PET-OMat-S (machine-learned potential) gives triclinic ScTeSe (P1) a highest Gamma-point phonon wavenumber of the calculated cell of 238.1 cm⁻¹ and a ScTe₂–ScSe₂ mixing energy (Immm endmembers as reference) of 22.31 meV per atom.
PET-OMAD-S+D3(BJ) (machine-learned potential) gives triclinic La₄LuSc₃O₁₂ (P1̄) a highest Gamma-point phonon wavenumber of the calculated cell of 625.5 cm⁻¹ and a LaLuO₃–LaScO₃ mixing energy (Pnma endmembers as reference) of 1.087 meV per atom.
HSE06 hybrid DFT predicts that cubic Al₂VAsO₈ (F4̄3m) has a highest Gamma-point phonon wavenumber of the calculated cell of 1034 cm⁻¹ and an AlVO₄–AlAsO₄ mixing energy (Fd3̄m endmembers as reference) of 1.112 meV per atom.
HSE06 hybrid DFT gives monoclinic Sr₃Ca₅As₄ (C2) a highest Gamma-point phonon wavenumber of the calculated cell of 237.2 cm⁻¹ and a Sr₂As–Ca₂As mixing energy (I4/mmm endmembers as reference) of 44.28 meV per atom.
SevenNet-l3i5 (machine-learned potential) gives orthorhombic Pb₂NiN₂ (Fmmm) a highest Gamma-point phonon wavenumber of the calculated cell of 683.4 cm⁻¹.
DFT (PBEsol) gives monoclinic SrLaF₅ (C2/c) a highest Gamma-point phonon wavenumber of the calculated cell of 423.7 cm⁻¹.
PET-OMat-S (machine-learned potential) gives L10 MnPd (P4/mmm) (+3% uniaxial strain along [001]) (remark: doubtful: it relaxed to a cell whose proportions differ from the given one's by over 8%) a highest Gamma-point phonon wavenumber of the calculated cell of 209.9 cm⁻¹, a strain-induced change in total energy of 1.020 meV per atom and a stress along the uniaxial loading direction (positive for tension) of 0.741 GPa.
PET-OMat-S (machine-learned potential) gives Mg2HgSeTe2 (P1) a highest Gamma-point phonon wavenumber of the calculated cell of 267.7 cm⁻¹.